## nickel (space group Fm-3m), Cd impurity on the (100) surface, unreconstructed, with the step along [011], on the vicinal (9 -1 1) surface with terraces 11.0 Å wide, one Cd per 7.3 Å of step, with Cd in place of a top-layer Ni atom in the terrace's middle
r2SCAN+rVV10 on rescaled PBEsol geometries results
Cd magnetic moment: 0.0 μ_B